First-principles data

initially bare bixbyite In2O3(111), after replacing 6.8 O per nm² by S, surface unit cell of 1.78 nm² / HSE06//r2SCAN+rVV10 / shift of the vacuum level from the unmodified surface (against the potential deep in the slab) 1.15 eV
HF-exposed hydroxylated m-ZrO2(-111) (starting surface 4.5 bridging OH/nm², HF uptake 0.8 per nm²), surface unit cell of 1.33 nm² / RPBE//r2SCAN+rVV10 (remark: a rebuilt layer, which a real surface needn't reach) / shift of the vacuum level from the unmodified surface (against the potential deep in the slab) 0.10 eV
Cl/β-Si3N4(10-10) (3.0 adatoms per nm² on the initially bare surface), surface unit cell of 1.32 nm² / RPBE//r2SCAN+rVV10 (remark: a rebuilt layer, which a real surface needn't reach) / shift of the vacuum level from the unmodified surface (against the potential deep in the slab) -0.02 eV
initially bare wurtzite ZnO(10-10) with 3.0 × 10¹⁴ O cm⁻² each replaced by 2 Br, surface unit cell of 1.34 nm² / RPBE//r2SCAN+rVV10 (remark: a rebuilt layer, which a real surface needn't reach) / shift of the vacuum level from the unmodified surface (against the potential deep in the slab) 0.62 eV
hydroxylated monoclinic HfO2(001), with 7.6 bridging OH per nm², after replacing 3.8 OH per nm² by Cl, 1.05 nm² cell / RPBE//r2SCAN+rVV10 / shift of the vacuum level from the unmodified surface (against the potential deep in the slab) 0.88 eV
hydroxylated anatase TiO2(001), with 4.7 terminal OH per nm², after replacing 3.1 OH per nm² by F, surface unit cell of 1.28 nm² / rev-vdW-DF2//r2SCAN+rVV10 (remark: a rebuilt layer, which a real surface needn't reach) / shift of the vacuum level from the unmodified surface (against the potential deep in the slab) 0.65 eV
initially bare Si0.5Ge0.5(100), with buckled dimers (p(2×2)), after adsorbing 3.3 F per nm², surface unit cell of 1.23 nm² / rev-vdW-DF2//r2SCAN+rVV10 (remark: one random arrangement of the alloy; r2SCAN+rVV10 missed its lab check on level shifts) / shift of the vacuum level from the unmodified surface (against the potential deep in the slab) 0.74 eV
H-terminated Si(110) (one H per top Si atom) with 9.6 H per nm² replaced by F, surface unit cell of 1.25 nm² / RPBE//r2SCAN+rVV10 (remark: r2SCAN+rVV10 missed its lab check on level shifts) / shift of the vacuum level from the unmodified surface (against the potential deep in the slab) 1.62 eV
MgO(100), bare before modification, with each of 0.7 O per nm² replaced by 2 F, surface unit cell of 1.41 nm² / RPBE//r2SCAN+rVV10 / shift of the vacuum level from the unmodified surface (against the potential deep in the slab) 0.40 eV
α-cristobalite SiO2(101) hydroxylated with 4.9 single silanols per nm², with Cl in place of 0.6 OH per nm², surface unit cell of 1.63 nm² / HSE06//r2SCAN+rVV10 / shift of the vacuum level from the unmodified surface (against the potential deep in the slab) 0.08 eV
otherwise bare amorphous InGaZnO4 slab carrying 12.0 adsorbed HF per nm², surface unit cell of 1.16 nm² / HSE06//r2SCAN+rVV10 (remark: a rebuilt layer, which a real surface needn't reach; one patch of a glass that a learned potential made) / shift of the vacuum level from the unmodified surface (against the potential deep in the slab) 1.01 eV
AlN(0001), with NH2 on three in four of the top Al atoms and NH3 on the rest, after replacing 3.0 NH2 per nm² by Cl, 1.00 nm² cell / RPBE//r2SCAN+rVV10 (remark: the polar slab has an unscreened field) / shift of the vacuum level from the unmodified surface (against the potential deep in the slab) 0.93 eV
fluorinated α-Al2O3(0001), with 15.3 bridging F per nm², after adsorbing 1.5 HF per nm², 1.37 nm² cell / HSE06//r2SCAN+rVV10 (remark: a rebuilt layer, which a real surface needn't reach) / shift of the vacuum level from the unmodified surface (against the potential deep in the slab) -0.72 eV
Cl-substituted β-Ga2O3(010) (rearranged, initially clean, 7.3 O replaced per nm², 2 Cl per replaced O), surface unit cell of 1.37 nm² / RPBE//r2SCAN+rVV10 (remark: a rebuilt layer, which a real surface needn't reach) / shift of the vacuum level from the unmodified surface (against the potential deep in the slab) 0.61 eV
initially bare GaAs(110), after adsorbing 5.9 Cl per nm², 1.35 nm² cell / RPBE//r2SCAN+rVV10 (remark: a rebuilt layer, which a real surface needn't reach; r2SCAN+rVV10 missed its lab check on level shifts) / shift of the vacuum level from the unmodified surface (against the potential deep in the slab) 1.36 eV
monolayer MoS2 with 5.7 × 10¹⁴ cm⁻² of adsorbed fluorine, surface unit cell of 1.40 nm² / rev-vdW-DF2//r2SCAN+rVV10 (remark: a rebuilt layer, which a real surface needn't reach; its electronic state is in doubt) / shift of the vacuum level from the unmodified surface (against the potential deep in the slab) 0.56 eV
originally adsorbate-free Ge(100) with buckled dimer rows in p(2×2) order, with 12.5 F nm⁻² added by adsorption, surface unit cell of 1.28 nm² / HSE06//r2SCAN+rVV10 (remark: a rebuilt layer, which a real surface needn't reach; r2SCAN+rVV10 missed its lab check on level shifts) / shift of the vacuum level from the unmodified surface (against the potential deep in the slab) 2.71 eV
initially bare rutile SnO2(110), after replacing 0.8 O per nm² by 2 Cl each, 1.29 nm² cell / rev-vdW-DF2//r2SCAN+rVV10 (remark: sensitive to the slab's thickness) / shift of the vacuum level from the unmodified surface (against the potential deep in the slab) 0.16 eV